Q: What does r2SCAN+U give for GeMn2O6W [P-1]?
A: The volume per atom is 11 Å^3/atom.

Q: What does r2SCAN+rVV10 give for cubic perovskite Cl3PbRb?
A: The magnetic moment is 0.0 μB per atom.